Al1 Ga3 In2 N6 [P3m1], neutral Ga vacancy (site 1 of 3), 36-atom simulation cell, with respect to the elemental phases | r2SCAN+D4 | defect formation enthalpy ΔHf 7.69 eV